Computed values

Compound	System	Theory	Remark	Result
the reaction CH3C(CH3)OH* → CH3C(CH2)OH* + H* on Mo(110)	-	r2SCAN+rVV10//rev-vdW-DF2	not checked against measurements	reaction energy (each species adsorbed separately) -0.94 eV
reaction CH3C(CH2)CH2* → tmm* + H* on Ru/Si-terminated CsCl-type RuSi(110)	tmm: trimethylenemethane	rev-vdW-DF2	not checked against measurements	reaction energy (each species adsorbed separately) 0.44 eV
reaction Ru(cod)(CO)3* → Ru(cod)(CO)2* + CO* on Ru(0001)	cod: 1,5-cyclooctadiene	optB88-vdW//rev-vdW-DF2	this method puts whole depositions too far uphill; a ligand is bound by another atom than usual	reaction energy (each species adsorbed separately) -0.45 eV
reaction CH3NCC(CH2)O* → CH3NC* + CH2CO* on Ni-terminated δ-Ni2Si(100) (axes b < a < c)	-	optB88-vdW//rev-vdW-DF2	not checked against measurements	reaction energy (each species adsorbed separately) 0.16 eV
surface decomposition of TaF2* to TaF* + F* on the Al termination of Al3Ta(110)	-	optB88-vdW//rev-vdW-DF2	this method puts whole depositions too far uphill	reaction energy (each species adsorbed separately) 0.19 eV
bond cleavage in CH2* yielding CH* and H* on the Mo/N-terminated (001) facet of β-phase Mo2N	-	optB88-vdW//rev-vdW-DF2	not checked against measurements	reaction energy (each species adsorbed separately) -0.54 eV
elementary step SiI* + H* → HI* + Si* on tetragonal WSi2(112) with Si termination	-	rev-vdW-DF2	not checked against measurements	reaction energy (each species adsorbed separately) 1.33 eV
a-SiO2 with a surface OH coverage of 4.1 per nm²	reaction [C5H9O2]* + Ru(tmm)(CO)3 → [C5H9O2]Ru(tmm)(CO)2* + CO (Ru(tmm)(CO)3 = tricarbonyl(trimethylenemethane)ruthenium) at a full inhibitor layer of pivalic acid (bound by tBuCOOH + OH* → C5H9O2* + H2O; 2.8 per nm²), less one molecule per cell,, 1.45 nm² cell	HSE06-D3(BJ)//r2SCAN+rVV10	not checked against measurements; one patch of a glass that a learned potential made; the slab has a lower form	reaction energy (from the separated reactants to the adsorbed products) 0.80 eV; reaction energy (from the separated reactants to the separated products) 0.99 eV
a-Si3N4 with 4.3 NH2/nm² and 4.3 NH/nm²	etch step (*N)2(*NH)SiF + H2O(g) → (*N)(*NH)SiF(OH) + *NH (H2O breaking the Si-N back bond (to *N)), at the Si that starts bonded to F at 1.61, N at 1.70, N at 1.78 and N at 1.82 Å, whose 1.82 Å bond breaks, 1.16 nm² cell	rev-vdW-DF2//r2SCAN+rVV10	not checked against measurements; its edge-sharing tetrahedra may be unusually reactive; one patch of a glass that a learned potential made; one site of one small amorphous model; the surface is metastable, as it has a lower form	reaction energy (from the separated reactants to the product) -1.74 eV
bare W(110)	reaction benzaldehyde → C7H5O* + H* (by C-H scission), 1.13 nm² cell	rev-vdW-DF2//r2SCAN+rVV10	not checked against measurements	reaction energy (from the separated reactants to the adsorbed products, with the surface annealed) -4.61 eV
bare TiSi2(001) in the C54 phase	reaction [C5H7O2]* + Ru(tmm)(CO)3 → [C5H7O2]Ru(tmm)(CO)2* + CO (Ru(tmm)(CO)3 = tricarbonyl(trimethylenemethane)ruthenium) at a full inhibitor layer of acetylacetone (enol) (bound by Hacac → C5H7O2* + H*; 2.6 per nm²), 1.57 nm² cell	rev-vdW-DF2//r2SCAN+rVV10	not checked against measurements; the slab has a lower form	reaction energy (from the separated reactants to the separated products) 1.99 eV
reaction SiOH* → OH* + Si* on Si-terminated tetragonal MoSi2(112)	-	r2SCAN+rVV10//rev-vdW-DF2	not checked against measurements; the surface itself rearranges	reaction energy (each species adsorbed separately) -0.49 eV